DFT (r2SCAN) predicts that Rb2TlCdF6 (space group I4/m) has a magnetic moment of 0.0 μB/atom. DFT (r2SCAN) predicts that orthorhombic Ta4NbMo3 (space group Pmmm, no. 47) (remark: metallic, and in good metals electrons carry most of the heat) has a bulk over shear modulus of 3.96, a longitudinal sound speed of 4.70 km/s, a transverse sound speed of 2.05 km/s, a mean sound speed of 2.31 km/s, a Debye temperature of 268 K and a minimum lattice thermal conductivity of 0.74 W/(m K). DFT (r2SCAN) gives triclinic CaWON2 (space group P1, no. 1) an elastic constant (C44) of 81.1 GPa, an elastic constant (C55) of 76.7 GPa, an elastic constant (C66) of 99.3 GPa, an elastic constant (C14) of -6.7 GPa, an elastic constant (C15) of -19.8 GPa and an elastic constant (C16) of -5.0 GPa. r²SCAN+rVV10 gives monoclinic CaPb2SnCl8 (space group P2/m, no. 10) a volume of 30 Å³/atom.